Calculated properties

[PET-MAD-S 1.6 (machine-learned potential)] SeTiO4 (Cmmm, No. 65): cell volume per atom = 10.9 Å^3/atom
[MACE-MPA-0 (machine-learned potential)] Cs2KInI6 (Fm-3m): cell volume per atom = 50.7 Å^3/atom
[rigid-ion Morse (force field)] ordered Sn0.75Si0.25O2 (C2/m, No. 12): cell volume per atom = 11.0 Å^3/atom
[PBE+D3(BJ)] W3VS8 (tungsten vanadium sulfide) (P-6m2, No. 187), -2.25% biaxial strain in the (0001) plane: cell volume per atom = 16.5 Å^3/atom